DFT results

With rVV10, we obtain for monoclinic TiMo3Ge8 (Pm, no. 6) (remark: doubtful: it includes the strain energy of another functional's geometry) an energy of mixing from TiGe2 and MoGe2 in the Pnma structure of 22.37 meV/atom.
With DFT (LDA), we obtain for TiMoGe4 (Pmn21) (remark: doubtful: it includes the strain energy of another functional's geometry) an energy of mixing from TiGe2 and MoGe2 in the Pnma structure of 53.78 meV/atom.